First-principles data

Formula; Space group; Theory; me* [m_0]
LiTlBr2; Cmcm; r2SCAN+rVV10+SOC; 0.61
NaAg3HfS4; P-43m; AM05; 0.31
ScSeH; P-6m2; DFT (PBEsol); 0.18
SrMgSbH; P3m1; HLE17; 0.32